DFT results

free-standing (010) slab of polar orthorhombic (Pca21) HfO2 with 4 cation layers, polar axis along c, 2 O per surface replaced by 2 F each, per 26 Å² cell; r²SCAN+rVV10 (remark: not checked against measurements; it may have no barrier to the lower form; only metastable); relaxation of the metal-layer spacing d_1,2 compared with the bulk crystal (first layer on the side with the higher vacuum energy level) 0.5 %
a free-standing (011) film of 8 cation layers cut from monoclinic (P21/c) Hf0.5Zr0.5O2, Hf and Zr in alternate planes, with 3 HCl taken up on each face per 38 Å² cell; r²SCAN+rVV10 (remark: not checked against measurements; some molecules are loosely bound and turn easily; sensitive to the arrangement of H); relaxation of the metal-layer spacing d_1,2 compared with the bulk crystal (first layer on the side with the higher vacuum energy level) 0.6 %; relaxation of the metal-layer spacing d_2,3 compared with the bulk crystal (first layer on the side with the higher vacuum energy level) -0.8 %; relaxation of the metal-layer spacing d_3,4 compared with the bulk crystal (first layer on the side with the higher vacuum energy level) 1.8 %; relaxation of the metal-layer spacing d_4,5 compared with the bulk crystal (first layer on the side with the higher vacuum energy level) -0.3 %; relaxation of the metal-layer spacing d_5,6 compared with the bulk crystal (first layer on the side with the higher vacuum energy level) 2.7 %; relaxation of the metal-layer spacing d_6,7 compared with the bulk crystal (first layer on the side with the higher vacuum energy level) -2.4 %